Calculated properties

Compound  Space group  System  Method  Remark  Result
Mg5Hg3S4Se4  R3m  -1.5% biaxial strain in the (0001) plane  PET-OMAD-S (machine-learned potential)  -  total energy per atom referenced to zero strain 2.938 meV/atom; average in-plane normal stress (+ tensile, − compressive) -1.262 GPa
trigonal rhodium silicide (Rh₃Si₂)  P-3m1  (0001) biaxial strain, ε = +2%  MACE-MPA-0 (machine-learned potential)  -  total energy per atom referenced to zero strain 10.23 meV/atom; average in-plane normal stress (+ tensile, − compressive) 5.829 GPa
LiAg  P3m1  +1% uniaxial strain along [11-20]  WC  doubtful  total energy per atom referenced to zero strain 0.051 meV/atom
tetragonal intermetallic Fe₉PtPd₂  P4/mmm  biaxially strained by +1% in the (001) plane, cell otherwise fixed  EAM (force field)  -  total energy per atom referenced to zero strain 2.313 meV/atom; average in-plane normal stress (+ tensile, − compressive) 2.921 GPa
FeNiO2  C2/m  -1.5% uniaxial strain along [010]  CHGNet 0.3.0 (machine-learned potential)  doubtful: it relaxed to a cell whose proportions differ from the given one's by over 8%  total energy per atom referenced to zero strain 0.743 meV/atom; uniaxial stress σ (positive in tension) -1.643 GPa
monoclinic HgS₃TeZn₃  Cm  -1.5% [001] uniaxial strain  DFT (LDA)  doubtful: it includes the strain energy of another functional's geometry  total energy per atom referenced to zero strain -0.234 meV/atom
InAl2As3  P3m1  +2.4% uniaxial strain along [0001]  DFT (PBEsol)  -  total energy per atom referenced to zero strain 4.866 meV/atom; uniaxial stress σ (positive in tension) 2.661 GPa
orthorhombic intermetallic PdPtSn₈  C222  +3% strain along [100], no Poisson relaxation  DFT (PBEsol)  -  total energy per atom referenced to zero strain 7.540 meV/atom; uniaxial stress σ (positive in tension) 3.383 GPa
rhombohedral scandium zinc aluminum oxide (ScZnAlO₄)  R3m  (0001) biaxial strain, ε = -2%  MACE-MPA-0 (machine-learned potential)  -  total energy per atom referenced to zero strain 8.636 meV/atom; average in-plane normal stress (+ tensile, − compressive) -6.398 GPa
Ga8Se5S3  P3m1  +1% biaxial strain in the (0001) plane  r²SCAN+D3(BJ)  -  total energy per atom referenced to zero strain 1.918 meV/atom; average in-plane normal stress (+ tensile, − compressive) 1.287 GPa
rhombohedral ordered Ga₀.₈In₀.₂N  R-3m  (0001) biaxial strain, ε = +0.5%  PET-OMat-S (machine-learned potential)  -  total energy per atom referenced to zero strain 0.797 meV/atom; average in-plane normal stress (+ tensile, − compressive) 2.389 GPa
Mn2PAs  Pmc21  +1.5% biaxial strain in the (001) plane  SevenNet-0 (machine-learned potential)  -  total energy per atom referenced to zero strain 2.600 meV/atom; average in-plane normal stress (+ tensile, − compressive) 2.171 GPa
monoclinic palladium nickel silicide (PdNi₃Si₄)  Pm  biaxially strained by +1.5% in the (001) plane, cell otherwise fixed  GFN1-xTB (tight binding)  doubtful: it relaxed to a cell whose proportions differ from the given one's by over 8%  total energy per atom referenced to zero strain 4.470 meV/atom; average in-plane normal stress (+ tensile, − compressive) 3.194 GPa
monoclinic ordered Mg₀.₂Zn₀.₈O  C2/m  +0.75% [001] uniaxial strain  DFT (r2SCAN)  -  total energy per atom referenced to zero strain 0.450 meV/atom; uniaxial stress σ (positive in tension) 2.002 GPa
Ta2NbN3  P-6  -2% biaxial strain in the (10-10) plane  DFT (PBE)  -  total energy per atom referenced to zero strain 18.02 meV/atom; average in-plane normal stress (+ tensile, − compressive) -12.87 GPa
monoclinic C₂N₂NbTi₅  C2  (001) biaxial strain, ε = -1%  PET-OMat-S (machine-learned potential)  -  total energy per atom referenced to zero strain 3.148 meV/atom; average in-plane normal stress (+ tensile, − compressive) -4.330 GPa
O₂Ti-II  Pbcn  (001) biaxial strain, ε = -1%  PET-OMAD-S (machine-learned potential)  -  total energy per atom referenced to zero strain 2.298 meV/atom; average in-plane normal stress (+ tensile, − compressive) -3.706 GPa
trigonal C₄GeSi₃Sn₂  P3m1  (0001) biaxial strain, ε = -2.25%  rev-vdW-DF2  doubtful  total energy per atom referenced to zero strain 17.22 meV/atom
orthorhombic tungsten iridium oxide (WIrO₄)  Pmmm  +0.5% [100] uniaxial strain  MACE-MPA-0 (machine-learned potential)  doubtful: it relaxed to a cell whose proportions differ from the given one's by over 8%  total energy per atom referenced to zero strain 0.268 meV/atom; uniaxial stress σ (positive in tension) 1.481 GPa
zinc-blende SZn  -  (001) biaxial strain, ε = -1.2%  PET-OMat-S+D3(BJ) (machine-learned potential)  -  total energy per atom referenced to zero strain 1.632 meV/atom; average in-plane normal stress (+ tensile, − compressive) -1.124 GPa
rhombohedral As₂Ga₄InP₃  R3m  +3% strain along [0001], no Poisson relaxation  GFN1-xTB (tight binding)  -  total energy per atom referenced to zero strain 8.055 meV/atom; uniaxial stress σ (positive in tension) 3.573 GPa
orthorhombic GeSiSn  Imm2  +1% [100] uniaxial strain  LAK  -  total energy per atom referenced to zero strain 0.920 meV/atom; uniaxial stress σ (positive in tension) 1.094 GPa
tetragonal Al₂As₂GaP  I-4m2  biaxially strained by +3% in the (001) plane, cell otherwise fixed  PET-OMAD-S (machine-learned potential)  -  total energy per atom referenced to zero strain 18.44 meV/atom; average in-plane normal stress (+ tensile, − compressive) 4.217 GPa
Co3O4  Fd-3m  +4.5% biaxial strain in the (001) plane  CHGNet 0.3.0 (machine-learned potential)  -  total energy per atom referenced to zero strain 11.01 meV/atom; average in-plane normal stress (+ tensile, − compressive) 3.697 GPa